{"formula": "AgPt₃La₂Ge₄", "sg": "P4̄m2, No. 115", "case": "neutral V_Ge (site 2 of 3), 30-atom cell", "xc": "PBEsol", "DOS within ~0.4 eV of E_F [states/eV per atom]": 0.496}
{"formula": "Sn₅Ga₂Ti₄Ge", "sg": "Cm, No. 8", "xc": "MACE-MPA-0 (machine-learned potential)", "modulus of rigidity (Hill average) [GPa]": 58.96, "polycrystalline Young's modulus (Hill) [GPa]": 148.0, "highest Γ-point phonon frequency of the simulation cell [cm⁻¹]": 238.6, "E_mix (ref. Ti₂GaGe₃ and Ti₂GaSn₃, both Amm2) [meV per atom]": 14.30, "Poisson's ratio (Voigt–Reuss–Hill average)": 0.255, "isotropic aggregate V_P [km/s]": 4.960}
{"formula": "LaYS3", "sg": "P21/m", "case": "(110) surface, 10.6 Å film", "xc": "r2SCAN+SOC", "ionization energy [eV]": 6.09}
{"formula": "Pt₂Co₇TaTi₂", "sg": "P2/m, No. 10", "case": "Rh_Co (next to 8 Co, 2 Ta and 2 Ti), 1 in 14", "xc": "HSE06", "remark": "doubtful: it includes the strain energy of another functional's geometry", "substitutional energy [eV]": -1.31}
{"formula": "Ga₂PtZr₂", "sg": "P4/mbm, No. 127", "case": "neutral Hᵢ, 30-atom cell", "xc": "HISS", "DOS within ~0.4 eV of E_F [states/eV per atom]": 0.212}
{"formula": "TiZrMg₂O₆", "sg": "P4mm, No. 99", "case": "substitutional vanadium on the Ti site, 1 in 4", "xc": "DD-RSH-CAM", "remark": "doubtful", "computed largest E_g near the Fermi energy [eV]": 7.365}
{"formula": "Si₄C₃Ge", "sg": "Pmc2₁, No. 26", "case": "(110) slab, 8.6 Å film", "xc": "HSE06", "mean nearest-neighbour distance [Å]": 1.912, "film thickness measured between the outermost atomic centers [Å]": 7.227, "minimum atomic pair distance r_min [Å]": 1.765}
{"formula": "Ag₄Pd₂Ba", "sg": "I4/mmm, No. 139", "case": "neutral V_Pd, 28-atom cell", "xc": "r2SCAN+SOC", "DOS within ~0.4 eV of E_F [states/eV per atom]": 0.304}
{"formula": "Mo8Ru", "sg": "I4/mmm", "xc": "PBEsol", "formation energy from the elements [eV per atom]": 0.07}
{"formula": "Al₃Cu₂", "sg": "P3̄m1, No. 164", "case": "Ta_Al (6-fold site), 1 in 27", "xc": "r2SCAN", "unit-cell parameter a [Å]": 4.121, "lattice parameter c [Å]": 5.005, "mean distance between the dopant and its 6 nearest neighbours [Å]": 2.597, "change in average atomic volume [%]": 1.144}
{"formula": "SnPb₅S₃Se₃", "sg": "Pmm2, No. 25", "case": "N_S (site 1 of 3), 1 in 12", "xc": "r2SCAN+rVV10", "remark": "doubtful", "substitutional energy [eV]": 3.38}
{"formula": "ZnNiCe", "sg": "P6̄2m, No. 189", "case": "(101̄0) slab, 11.9 Å film", "xc": "MACE-MPA-0 (machine-learned potential)", "γ_surf [J m-2]": 1.26}
{"formula": "Ag₈Sb", "sg": "I4/mmm, No. 139", "case": "(100) slab, 13.0 Å film", "xc": "r2SCAN", "γ_surf [J m-2]": 0.95}
{"formula": "Zn₄AuPt₃", "sg": "P4/mmm, No. 123", "case": "Ni_Pt (site 2 of 2), 1 in 12", "xc": "r2SCAN", "DOS within ~0.4 eV of E_F [states/eV per atom]": 0.242}
{"formula": "RbFr₄Br₅", "sg": "Immm, No. 71", "case": "(010) slab, 3.6 Å film", "xc": "PBEsol", "conduction band minimum below the vacuum level [eV]": 1.54}
{"formula": "AlPtFeHf", "sg": "F4̄3m, No. 216", "xc": "MACE-MPA-0 (machine-learned potential)", "incompressibility [GPa]": 170}